Q: What does r²SCAN give for a largely disordered BaRe/a-HfO2 gate stack, interfacial oxygen 4.5 nm⁻² (remark: a learned potential made the glass; this method failed its lab check)?
A: The metal gate effective work function is 3.423 eV.

Q: What does r²SCAN give for a crystalline W3TaN4/a-HfO2 gate stack, interfacial oxygen 7 nm⁻² (remark: a learned potential made the glass; this method failed its lab check)?
A: The metal gate effective work function is 5.070 eV.